Computed values

crystal & system & theory & remark & result \\
\hline
Cl/Si(100)-(2×1) (two Cl per dimer, one on each atom) & one impact of a neutral 50 eV Ar atom, incident along the normal, aimed at a point 0.1 Å from the highest atom, which is Cl, on a line that passes 0.10 Å from Cl 1.9 Å above the top and 0.67 Å from Si at the top, slab at 0 K, depths below the host's highest atom, negative above it & r2SCAN molecular dynamics & one trajectory, not a mean & nearest-neighbor distance d$_{NN}$ of the projectile at 54.7 fs 3.45 Å; nearest-neighbor distance d$_{NN}$ of the projectile at 92.1 fs 3.14 Å; nearest-neighbor distance d$_{NN}$ of the projectile at 133.7 fs 3.16 Å; nearest-neighbor distance d$_{NN}$ of the projectile at 173.9 fs 3.44 Å; nearest-neighbor distance d$_{NN}$ of the projectile at 215.9 fs 3.87 Å \\
clean Pt(111) & one impact of a neutral 6.8 eV Xe atom, incident at 30° from the normal, on a line that passes 0.53 Å from Pt at the top and 0.58 Å from Pt 2.3 Å below the top, slab at 0 K, depths below the host's highest atom, negative above it & r2SCAN molecular dynamics & one trajectory, not a mean & nearest-neighbor distance d$_{NN}$ of the projectile at 1.3 fs 4.47 Å; nearest-neighbor distance d$_{NN}$ of the projectile at 24 fs 3.87 Å; nearest-neighbor distance d$_{NN}$ of the projectile at 44.4 fs 3.38 Å; nearest-neighbor distance d$_{NN}$ of the projectile at 65 fs 2.95 Å; nearest-neighbor distance d$_{NN}$ of the projectile at 86.6 fs 2.38 Å; nearest-neighbor distance d$_{NN}$ of the projectile at 107.6 fs 2.09 Å \\
clean W(110) & one impact of a neutral 25 eV Cl atom, perpendicular impact on a slab at 0 K, lateral offsets of 0.87 Å from an uppermost W and 0.84 Å from W lying 2.1 Å below the top, depth positive below the highest host atom & r2SCAN molecular dynamics & one trajectory, not a mean & nearest-neighbor distance d$_{NN}$ of the projectile at 31.5 fs 1.90 Å; nearest-neighbor distance d$_{NN}$ of the projectile at 38.7 fs 1.87 Å; nearest-neighbor distance d$_{NN}$ of the projectile at 45.4 fs 2.21 Å; nearest-neighbor distance d$_{NN}$ of the projectile at 51.7 fs 2.71 Å; nearest-neighbor distance d$_{NN}$ of the projectile at 58.2 fs 3.17 Å; nearest-neighbor distance d$_{NN}$ of the projectile at 64.8 fs 3.41 Å \\
fluorinated monoclinic HfO2(-111), with 18.3 F per nm² & one impact of a neutral 15 eV Ar atom, incident along the normal, aimed at a point 0.1 Å from the middle of the widest gap between the top atoms, on a line that passes 1.73 Å from F 1.0 Å above the top and 1.85 Å from F 0.3 Å above the top, slab at 0 K, depths below the host's highest atom, negative above it & r2SCAN molecular dynamics & one trajectory, not a mean & nearest-neighbor distance d$_{NN}$ of the projectile at 51.5 fs 2.10 Å; nearest-neighbor distance d$_{NN}$ of the projectile at 64.5 fs 2.26 Å; nearest-neighbor distance d$_{NN}$ of the projectile at 77.5 fs 2.76 Å; nearest-neighbor distance d$_{NN}$ of the projectile at 90.4 fs 3.16 Å; nearest-neighbor distance d$_{NN}$ of the projectile at 103.3 fs 3.50 Å \\